First-principles data

With HSE06, we obtain for hexagonal ordered EuCuSi0.5Ge0.5 (P-6m2, No. 187) (in the Ca2Cu2SiGe lattice) (remark: doubtful: it relaxed to a cell whose proportions differ from the given one's by over 8%) an electronic DOS in a window of about ±0.2 eV centered on the Fermi energy of 0.532 states/eV per atom, a spin polarisation of the electronic states near the Fermi level of 17.15 % and a highest spin magnetic moment among all atomic sites of 6.889 μ_B. With GGA-PBEsol, we obtain for NaInSiF6 (P312) a hole eff. mass (directional harmonic avg.) of 1.501 m0, a VRH shear modulus G of 7.78 GPa, a modulus of elasticity (Hill average) of 21.27 GPa, a second-order elastic constant C11 of 45.25 GPa and a second-order elastic constant C12 of 31.36 GPa. With PET-OMat-S (machine-learned potential), we obtain for monoclinic ordered ScAgAl0.5In0.5 (Pm, No. 6) a frequency of the highest optical mode at Γ in the computed cell of 257.0 cm⁻¹ and a mixing energy relative to ScAgIn and ScAgAl in the P-6m2 structure of 12.86 meV per atom. With PBE0, we obtain for stannite-type Cu2HgGeS4 (biaxially strained by +0.5% in the (110) plane) a computed Eg^dir of 1.761 eV. Experiment gives unstrained Cu2HgGeS4 (high-temperature orthorhombic, Pmn21) a band gap of 1.6 eV. Calculations on tetragonal AlN (P4_2/mnm, No. 136) (-3% uniaxial strain parallel to [110]) with HSE06+BSE yield a refractive index n at 589 nm with electron-hole interaction of 2.171. When unstrained AlN (P63mc) is measured, the refractive index is 2.11 (at 1550 nm, 300 K). Calculations on SrAg2Te2 (P-3m1) with HSE06 yield a mean atomic volume of 29.6 Å³/atom. With SCAN+rVV10, we obtain for monoclinic Ta9Sn2Pb (C2/m, No. 12) (biaxially strained by -3.6% in the (100) plane) an electronic DOS in a window of about ±0.4 eV centered on the Fermi energy of 0.897 states/eV per atom, an energy difference ΔE with respect to the unstrained lattice of 20.05 meV per atom and a mean in-plane stress σ∥ (positive = tensile) of 0.554 GPa. With HSE06, we obtain for monoclinic YScAu2O6 (P2/m, No. 10) a computed E_gap of 1.65 eV. With PET-OMat-S (machine-learned potential), we obtain for kesterite CdAg2SnS4 a formation enthalpy of -0.37 eV/atom. When CdAg2SnS4 (phase not stated) is measured, the formation enthalpy is -383.3 kJ/mol (298 K). With rVV10, we obtain for Ti3SSe5 (P3m1) a lowest Γ-point phonon frequency excluding acoustic modes (imaginary reported as negative) of 24.69 cm⁻¹. Calculations on tetragonal InBN2 (P-4m2, No. 115) with LDA yield a hole eff. mass (directional harmonic avg.) of 0.311 m0. With TPSSh, we obtain for cubic Sr3GeO5 (P-43m, No. 215) (20 GPa) a computed Eg^dir of 3.796 eV.